Simulation summary

D019 Ni3Sn, point defect Cd_Ni, substitution level 1/18 | HSE06 hybrid DFT | near-Fermi-level density of states (DOS, window half-width ≈ 0.4 eV): 0.378 states/eV per atom
Ca2Au4Zn3Ga (space group C222), Ag substituting for Au (site 3 of 3), 1 in 12 | HSE06 hybrid DFT (remark: doubtful: the cells may differ in a second way, such as a distortion that only some of them made, so their differences needn't come from the stated change) | near-Fermi-level density of states (DOS, window half-width ≈ 0.4 eV): 0.337 states/eV per atom